Computed values

BaSrTiSnO₆ (space group I4̄) | r2SCAN | formation energy: -2.94 eV per atom